DFT results

CdZnSeTe in R3m / r²SCAN / atomic volume 28.5 Å^3/atom
Na1 O6 Ti1 V2 in Cm, no. 8 / GGA-PBEsol / atomic volume 11.9 Å^3/atom
ordered CdS₀.₂₅Se₀.₇₅ in P3m1, no. 156 / AM05 / atomic volume 27.8 Å^3/atom
half-Heusler HfNiSi, biaxially strained by -3% in the (001) plane / GGA-PBEsol / atomic volume 15.0 Å^3/atom